DFT results

AgAsSe [Pnma] was studied in r2SCAN+rVV10, where its formation energy equals -0.06 eV per atom.
barium monoferrite (BaFe₂S₄) was studied in DFT-r2SCAN, where its formation energy equals -1.16 eV per atom.
MnScN₂ [I4₁/amd] was studied in DFT-r2SCAN, where its formation energy equals -1.34 eV per atom.
AgIn(SeO₄)₂ [C2/m] was studied in DFT-r2SCAN, where its formation energy equals -0.88 eV per atom.
Within DFT-r2SCAN, SrCaS₂ [P4/nmm] is found to have a formation energy of -2.44 eV per atom.
Within DFT-r2SCAN, BaCoGaN₂ [C2/c] is found to have a formation energy of -0.41 eV per atom.
MnAlZrO5 [P21/c] was studied in r2SCAN+U, where its formation energy equals -3.07 eV per atom.
Co₁₆Ni₈Au₃ [P-3m1] was studied in DFT-r2SCAN, where its formation energy equals 0.06 eV per atom.